{"formula": "4H-carborundum", "sg": "P6_3mc", "case": "complex of an interstitial hydrogen atom and vanadium substituting for silicon, 4H polytype, charge 0, spin 1, on the quasi-cubic site of Si, about Cs symmetry, nucleus: Si with 4 C at 1.84 to 1.89 Å, 3.12 Å from the atom with the most spin, mean of 2 alike", "xc": "PBEsol on HSE06 geometries", "remark": "the isotropic part lacks core polarization", "Si-29 contact hyperfine constant [MHz]": -6.61, "A_dip(²⁹Si) (A∥ = A_iso + 2A_dip) [MHz]": -0.59}
{"formula": "beta-Si3N4", "sg": "P63/m", "case": "Ge on Si's site next to Ge on Si's site, charge -1, spin 1/2, about C1 symmetry, nucleus: Si with 4 N at 1.70 to 1.75 Å, 3.15 Å from the atom with the most spin", "xc": "hybrid DFT (HSE06)", "remark": "this charge is never the stable one; the isotropic part lacks core polarization", "Si-29 contact hyperfine constant [MHz]": -20.2, "A_dip(²⁹Si) (A∥ = A_iso + 2A_dip) [MHz]": -1.09}
{"formula": "diamond cubic Si", "sg": "Fd-3m", "case": "interstitial Ca, charge 0, spin 1, about C3v symmetry, nucleus: Si with 4 Si at 2.36 Å, 7.07 Å from the atom with the most spin, mean of 6 alike", "xc": "PBEsol on HSE06 geometries", "remark": "probably depends on the cell's size; rough, as it's sensitive to the k-mesh; the isotropic part lacks core polarization", "Si-29 contact hyperfine constant [MHz]": -11.0, "A_dip(²⁹Si) (A∥ = A_iso + 2A_dip) [MHz]": -0.05}